Calculations on BFeNi [Fmmm, orthorhombic] ((100)-plane biaxial strain: -1.5%, cell clamped out of plane) with MACE-MPA-0 (machine-learned potential) yield an energy relative to the unstrained cell of 7.505 meV/atom and a mean in-plane stress, positive in tension of -9.307 GPa.

Calculations on Ba2LaNbO6 [C2/m] (+1% biaxial strain in the (100) plane) with DFT-PBE yield an energy relative to the unstrained cell of 2.286 meV/atom and a mean in-plane stress, positive in tension of 2.374 GPa.

Calculations on an atomically thin sheet of ordered GeS0.5Se0.5 (in-plane uniaxial ε = +2%, ⊥ shortest lattice translation) with CHGNet 0.3.0 (machine-learned potential) (remark: doubtful: it relaxed to a cell whose proportions differ from the given one's by over 8%) yield an energy relative to the unstrained cell of 0.388 meV/atom and a uniaxial stress, positive in tension of 0.119 N/m.

With Stillinger-Weber (force field), we obtain for ordered Zn0.5Hg0.5Te [R3m, rhombohedral] (under biaxial strain of -1% in the (0001) plane) an energy relative to the unstrained cell of 1.650 meV/atom and a mean in-plane stress, positive in tension of -0.848 GPa.

With SevenNet-0 (machine-learned potential), we obtain for Cu2FeGeS4 [I-42m, tetragonal] (under uniaxial strain of -1.6% in the [001] direction) (remark: not the ground state) an energy relative to the unstrained cell of 0.569 meV/atom and a uniaxial stress, positive in tension of -0.594 GPa.

Calculations on ordered Ge0.25Si0.75O2 [C2/m, monoclinic] (under biaxial strain of +3% in the (100) plane) with rigid-ion Morse (force field) yield an energy relative to the unstrained cell of 27.10 meV/atom and a mean in-plane stress, positive in tension of 16.21 GPa.

With DFT-PBEsol, we obtain for a sheet of CuSnO2 (-0.8% uniaxial strain in its plane, at right angles to a shortest lattice vector) an energy relative to the unstrained cell of 0.548 meV/atom and a uniaxial stress, positive in tension of -0.507 N/m.

With SevenNet-0 (machine-learned potential), we obtain for IrRu6 [P-3m1, trigonal] (under biaxial strain of +1.6% in the (10-10) plane) an energy relative to the unstrained cell of 2.623 meV/atom and a mean in-plane stress, positive in tension of 2.060 GPa.

Calculations on Cl6Cs2PbSn [P4/mmm, tetragonal] (under biaxial strain of +2% in the (001) plane) with PET-MAD-S 1.6+D3(BJ) (machine-learned potential) yield an energy relative to the unstrained cell of 4.963 meV/atom and a mean in-plane stress, positive in tension of 1.080 GPa.

With DFT-r2SCAN, we obtain for N6Ta3VW2 [Pmm2, orthorhombic] (under biaxial strain of -1.5% in the (001) plane) (remark: doubtful) an energy relative to the unstrained cell of 12.61 meV/atom.

Calculations on Ag2GaAlS4 [I-4] (+0.8% biaxial strain in the (001) plane) with PET-OMAD-S (machine-learned potential) yield an energy relative to the unstrained cell of 0.553 meV/atom and a mean in-plane stress, positive in tension of 0.523 GPa.

With PET-OMAD-S (machine-learned potential), we obtain for CoMoNiSi3 [R3m, rhombohedral] (under biaxial strain of -0.8% in the (0001) plane) an energy relative to the unstrained cell of 1.603 meV/atom and a mean in-plane stress, positive in tension of -2.360 GPa.

With DFT-PBE, we obtain for SrPbTi2O6 [Fm-3m] (-0.75% uniaxial strain along [111]) an energy relative to the unstrained cell of 0.633 meV/atom and a uniaxial stress, positive in tension of -1.955 GPa.

Calculations on Li2TaNbO6 [R3] (+1.6% uniaxial strain along [0001]) with PET-OMat-S+D3(BJ) (machine-learned potential) yield an energy relative to the unstrained cell of 1.717 meV/atom and a uniaxial stress, positive in tension of 3.257 GPa.

Calculations on ordered InAs0.5Sb0.5 [P-4m2, tetragonal] (under biaxial strain of -1.5% in the (100) plane) with PET-OMAD-S+D3(BJ) (machine-learned potential) yield an energy relative to the unstrained cell of 3.999 meV/atom and a mean in-plane stress, positive in tension of -1.404 GPa.

With MACE-MPA-0 (machine-learned potential), we obtain for Mn2ReCSn [P4/mmm] (+0.5% biaxial strain in the (001) plane) an energy relative to the unstrained cell of 0.481 meV/atom and a mean in-plane stress, positive in tension of 1.181 GPa.

Calculations on ordered W0.75Mo0.25O3 [Amm2, orthorhombic] (under uniaxial strain of -2.4% in the [010] direction) with PET-MAD-S 1.6 (machine-learned potential) yield an energy relative to the unstrained cell of 5.360 meV/atom and a uniaxial stress, positive in tension of -5.101 GPa.

With DFT-PBEsol, we obtain for CuGa5Se8 [P-42m] (-1.2% uniaxial strain along [110]) an energy relative to the unstrained cell of 0.893 meV/atom and a uniaxial stress, positive in tension of -0.997 GPa.

Calculations on BiO7SbY2 [Imma, orthorhombic] (shear strain of +3.6% between the [001] and [010] directions) with CHGNet 0.3.0 (machine-learned potential) yield an energy relative to the unstrained cell of 4.359 meV/atom and a shear stress of 2.730 GPa.

With DFT-r2SCAN, we obtain for an atomically thin sheet of ordered InTe0.5Se0.5 (ΔL/L0 = +2% along the in-plane direction orthogonal to a shortest lattice vector, other dimensions clamped) an energy relative to the unstrained cell of 2.409 meV/atom and a uniaxial stress, positive in tension of 0.997 N/m.

With CHGNet 0.3.0 (machine-learned potential), we obtain for B2CoPt [I-4m2, tetragonal] (under biaxial strain of +0.5% in the (001) plane) an energy relative to the unstrained cell of 0.206 meV/atom and a mean in-plane stress, positive in tension of 0.578 GPa.

With GFN1-xTB (tight binding), we obtain for an atomically thin sheet of ordered W0.5Mo0.5S2 (ΔL/L0 = +6% along the in-plane direction orthogonal to a shortest lattice vector, other dimensions clamped) an energy relative to the unstrained cell of 29.37 meV/atom and a uniaxial stress, positive in tension of 4.832 N/m.

With PET-OMat-S (machine-learned potential), we obtain for MnFePtNi [Pmmm] (+1.5% biaxial strain in the (001) plane) an energy relative to the unstrained cell of 3.313 meV/atom and a mean in-plane stress, positive in tension of 2.541 GPa.

Calculations on zinc-blende Si0.5Ge0.5 [F-43m, cubic] (under biaxial strain of -1.6% in the (110) plane) with DFT-PBEsol yield an energy relative to the unstrained cell of 6.622 meV/atom and a mean in-plane stress, positive in tension of -3.097 GPa.

With CHGNet 0.3.0 (machine-learned potential), we obtain for CaAu5 [F-43m] (-3% biaxial strain in the (111) plane) an energy relative to the unstrained cell of 11.65 meV/atom and a mean in-plane stress, positive in tension of -3.510 GPa.

Calculations on MoSTe3W [Imm2, orthorhombic] (under biaxial strain of -1% in the (010) plane) with DFT (LDA) yield an energy relative to the unstrained cell of 2.742 meV/atom and a mean in-plane stress, positive in tension of -1.966 GPa.

With GFN1-xTB (tight binding), we obtain for AsGaInP [P-4m2, tetragonal] (under biaxial strain of -3.6% in the (110) plane) an energy relative to the unstrained cell of 17.93 meV/atom and a mean in-plane stress, positive in tension of -3.407 GPa.

With SevenNet-0 (machine-learned potential), we obtain for IrCo3Si4 [R3] (-1% uniaxial strain along [0001]) an energy relative to the unstrained cell of 0.780 meV/atom and a uniaxial stress, positive in tension of -2.166 GPa.

With MACE-MPA-0 (machine-learned potential), we obtain for AuCo2FeNi4 [Pmm2, orthorhombic] ((100)-plane biaxial strain: +2%, cell clamped out of plane) an energy relative to the unstrained cell of 11.50 meV/atom and a mean in-plane stress, positive in tension of 7.219 GPa.

Calculations on GeN8Si4Sn [Pm, monoclinic] (under biaxial strain of +1% in the (001) plane) with GFN1-xTB (tight binding) yield an energy relative to the unstrained cell of 2.100 meV/atom and a mean in-plane stress, positive in tension of 2.853 GPa.

Calculations on ScInGa2O6 [Cm] (+1% biaxial strain in the (001) plane) with SevenNet-0+D3(BJ) (machine-learned potential) yield an energy relative to the unstrained cell of 1.451 meV/atom and a mean in-plane stress, positive in tension of 1.903 GPa.

With PBE+D3(BJ), we obtain for HfSSe [R3m] (+2.4% uniaxial strain along [1-100], other dimensions held) an energy relative to the unstrained cell of 5.409 meV/atom and a uniaxial stress, positive in tension of 3.220 GPa.